According to a learned potential, on slabs that it relaxed and DFT didn't, Gd3 O6 Y1 (Ia-3, No. 206) has a ⟨γ⟩_Wulff (MLIP-relaxed slabs, not DFT-relaxed) of 1.11 J/m^2, a fractional contribution of the dominant facet family to the Wulff surface area, using MLFF-relaxed rather than DFT-relaxed slabs of 100 %, a flatness of the Wulff construction from slabs optimized with a machine-learned interatomic potential and not with DFT of 1, an equilibrium morphology elongation (slabs optimised with an ML potential, not with DFT) of 1 and a Wulff shape sphericity (MLIP-relaxed slabs, no DFT relaxation) of 0.846.
According to r2SCAN+rVV10, In3Te2S2 (C2/m) has a degree of elongation of the equilibrium particle shape of 1.15, a flatness of the minimum-surface-energy crystal shape of 1.05, a fractional area of the dominant set of symmetry-equivalent faces on the Wulff polyhedron of 22 %, a Wulff-averaged surface energy of 0.349 J/m^2, an E_f of a 5 nm nanoparticle of -0.446 eV per atom and a Wulff shape sphericity Ψ of 0.92.
At the HSE06 level, ScGaO3 (C2/m) shows a HSE06 Fermi surface complexity factor for electrons of 1, a me* (HSE06, lightest direction) of 0.39 m0, a HSE06 conduction-band effective mass in the heavy-mass direction of 0.55 m0, a smallest HSE06-calculated vertical energy difference between the electron band and the next band near the CB edge of 0.68 eV, an assured Nv*K* for electrons (HSE06) of 1 and an assured m*_DOS,e (HSE06) of 0.45 m0.
According to r2SCANh, KCu2NbS4 (Ama2) has a formation energy of -1.03 eV per atom.
At the r2SCAN+rVV10 level, BiSbTe3 (R3m) shows a vacuum level offset ΔE_vac between the two sides of an isolated layer of 0.07 eV.
According to an estimate of Ce³⁺'s light (r2SCAN+U ΔSCF and a learned potential's force constants), NaBa4Al2B8O18Cl3 (P42nm) has a predicted Stokes shift ΔS of the Ce³⁺ activator of 0.21 eV and an estimated FWHM of each of the two Ce³⁺ emission bands at 300 K of 180 meV.
According to r2SCAN+rVV10, the Cu3 Lu1 Pt2 (30-31) surface (P6/mmm, No. 191) has an E_vac − EF of 4.25 eV.
According to r2SCAN, the (001) surface of NiPdTe (P4/nmm) (no spin) has a specific surface energy of 0.45 J/m^2.
At the the study of adsorption in BEEF-vdW (on RPBE's structures) level, the (001) surface of ZrCd (P4/nmm) shows a BEEF-vdW error estimate for E_ads(O) of 0.38 eV.
At the r2SCAN+rVV10 level, Hf2In5 (P4/mbm) shows a magnetization M of 0.00 μB per atom.
At the HSE06 level, Ge1 N4 Pb1 Zn2 (Pmn21, No. 31) shows a calculated VBM–CBM gap of 1.11 eV.
According to r2SCAN+rVV10, F2 H1 P1 S1 (P21/c, No. 14) has a cell volume per atom of 15.8 Å^3/atom.
According to r2SCAN, Mg1 N1 Zr4 (C2/c, No. 15) has a cell volume per atom of 20.0 Å^3/atom.
According to RPBE, the (100) surface of Pd3Te4 (C2/m) has an E_vac − EF of 4.70 eV.
According to r2SCAN, the Al2 Nb1 (11-20) surface (P63/mmc, No. 194) has a specific surface energy of 1.49 J/m^2.
At the r2SCAN+rVV10, against HSE06's band edges level, the Sb_{Se} defect in Cd1 Se3 Zn2 (Cc, No. 9) shows an acceptor ionization energy of 1.04 eV, a min(ET − EV, EC − ET) for the deepest defect level of 1.04 eV, a defect emission peak energy of 0.72 eV and a classical capture barrier of 0.42 eV.
Experimentally, BaMg2Sb2 (P-3m1) has a density of 4.47 g/cm³ (Al2CaSi2 type, X-ray density). At the HSE06 level, BaMg2Sb2 (P-3m1) shows a calculated minimum direct energy gap of 2.12 eV, a calculated E_gap with SO coupling of 1.15 eV, a density ρ of 4.40 g cm⁻³ and an energy above the lowest-energy combination of other phases of -111 meV atom⁻¹.
According to PBEsol, Ag7 Br48 Cs16 Nd8 Sn1 (Fm-3m, No. 225) has a cell volume per atom of 36.3 Å^3/atom.
According to r2SCAN0, F48 Na1 Sn8 Sr7 (Fm-3m, No. 225) (remark: the magnetic order is undecided) has a magnetization M of 0.02 μB per atom.
According to r2SCAN, Co1 Ni2 Ti1 (Cmcm, No. 63) has a maximum magnetic moment on an individual atom of 1.25 μ_B, a magnetization of 0.25 T, a spin polarization ratio at the Fermi energy (absolute value) of 69 % and a min(E_non-FM) − EFM of 67 meV per magnetic atom.
According to r2SCAN, the Ba2 O5 Y2 (010) surface (Pbam, No. 55) has an E_vac − E_VBM of 4.21 eV.
According to HSE06, RbSr2BiO5 (Immm) has a calculated minimum direct energy gap of 2.87 eV and a calculated E_gap with SO coupling of 2.82 eV.
At the PBE0 level, SrTeO4 (Pbcn) shows a magnetization M of 0.00 μB per atom.
At the r2SCAN level, Mg7 Mn1 O16 (R-3, No. 148) shows a formation energy of -1.77 eV per atom.